Simulation summary

With rev-vdW-DF2, we obtain for Mo3PtS7Te (space group Pm) (-2.4% uniaxial strain parallel to [100]) a strain energy Es of 5.316 meV atom⁻¹ and a σ (uniaxial, tension positive) of -3.549 GPa. With LDA, we obtain for pyrite-type lead dioxide (under uniaxial strain of +3% in the [111] direction, other dimensions fixed) a strain energy Es of 8.197 meV atom⁻¹ and a σ (uniaxial, tension positive) of 7.240 GPa. Calculations on CoPdAu2In (space group P3m1) (under uniaxial strain of +2% in the [0001] direction, other dimensions fixed) with PET-OMat-S (machine-learned potential) yield a strain energy Es of 3.897 meV atom⁻¹ and a σ (uniaxial, tension positive) of 3.177 GPa. Calculations on Zr2TiCo3Cu6 (space group Fmmm) (-0.8% (001) biaxial strain) with PET-OMat-S (machine-learned potential) yield a strain energy Es of 1.200 meV atom⁻¹ and a direction-averaged in-plane stress σip (positive for tension) of -1.798 GPa. With HSE06, we obtain for NiAs-type aluminum arsenide (space group P63/mmc) (+2% uniaxial strain parallel to [0001]) (remark: doubtful) a strain energy Es of 2.939 meV atom⁻¹. With SevenNet-0 (machine-learned potential), we obtain for YRhH6 (space group R-3m) (-3% uniaxial strain parallel to [0001]) a strain energy Es of 2.612 meV atom⁻¹ and a σ (uniaxial, tension positive) of -3.172 GPa. With PBEsol, we obtain for W3MoO12 (space group I4mm) (+1% (110) biaxial strain) a strain energy Es of 1.780 meV atom⁻¹ and a direction-averaged in-plane stress σip (positive for tension) of 2.269 GPa. With PET-OMat-S+D3(BJ) (machine-learned potential), we obtain for MgGeN2 (magnesium germanium nitride) (space group R-3m) (-0.5% uniaxial strain parallel to [1-100]) a strain energy Es of 0.305 meV atom⁻¹ and a σ (uniaxial, tension positive) of -2.083 GPa. Calculations on LaAlF6 (space group Fm-3m) (under uniaxial strain of +2% in the [110] direction, other dimensions fixed) with r2SCAN yield a strain energy Es of 2.844 meV atom⁻¹ and a σ (uniaxial, tension positive) of 2.535 GPa. Calculations on coesite (silica) (space group C2/c) (-1.6% (010) biaxial strain) with PBEsol yield a strain energy Es of 4.599 meV atom⁻¹ and a direction-averaged in-plane stress σip (positive for tension) of -3.590 GPa. Calculations on Ag12NiIn3 (space group P4/mmm) (+1.2% uniaxial strain parallel to [001]) with MACE-MPA-0 (machine-learned potential) yield a strain energy Es of 0.236 meV atom⁻¹ and a σ (uniaxial, tension positive) of 0.353 GPa. Calculations on In3AlNAs3 (space group P3m1) (+1.2% (0001) biaxial strain) with r2SCAN+SOC yield a strain energy Es of 2.926 meV atom⁻¹ and a direction-averaged in-plane stress σip (positive for tension) of 1.630 GPa.